compound, system, functional, remark, result
(101) face of α-cristobalite (SiO₂) bearing 4.9 single silanols (≡Si–OH) per square nanometre, "reaction La-O-H* + LaCp3 → La-O-La(C5H5)2* + CpH (next cycle's ligand exchange; following O-H* + LaCp3 → O-La(C5H5)2* + CpH and then O-La(C5H5)2* + H2O → O-La(C5H5)(OH)* + CpH and then O-La(C5H5)(OH)* + H2O → O-La(OH)2* + CpH; the grafted La is bonded to two O and two OH of the surface), 1.63 nm² cell", r²SCAN+rVV10, not checked against measurements; the reference surface relaxed to a lower form; the starting fragment isn't quite the equation's, "adsorption energy E_ads of the reactant (negative = exothermic) -1.72 eV; reaction energy from separated reactants to separated products -0.76 eV; energy of the adsorbed products relative to the separated reactants, prior to desorption -1.30 eV; E_des of the gas-phase product 0.54 eV"
hydrogen-passivated germanium (001) surface with 2×1 periodicity, "reaction Si3H8(g) + H* → Si2H5* + SiH4(g) (exchange with a surface group; the molecule's Si atom gives one of its own H atoms to the leaving group, and takes the surface's) at a surface Ge atom, 2.56 nm² cell", HSE06-D3(BJ)//r²SCAN+rVV10, not checked against measurements, "E_ads before reaction (negative = bound) -0.69 eV; reaction energy from separated reactants to separated products -0.68 eV; ΔE_rxn from the separated reactants to the adsorbed products, prior to desorption -0.94 eV; desorption energy of the gas-phase product 0.26 eV"